Computed values

Pt3CuNiAl3 (I4mm, no. 107) / DFT (r2SCAN) / DOS within ~0.4 eV of E_F 0.421 states/eV per atom
PbGe8C7 (P3m1) / DFT (r2SCAN) / DOS within ~0.4 eV of E_F 0.199 states/eV per atom
Ba3RuFe2Se9 (P-3m1, no. 164) / DFT (LDA) / DOS within ~0.4 eV of E_F 1.032 states/eV per atom / spin polarisation of the electronic states near the Fermi level -28.84 % / maximum local spin moment 2.741 μB
BaV2O5 (C2/m, no. 12) / DFT (r2SCAN) / DOS within ~0.4 eV of E_F 0.286 states/eV per atom / spin polarisation of the electronic states near the Fermi level 96.65 % / maximum local spin moment 1.133 μB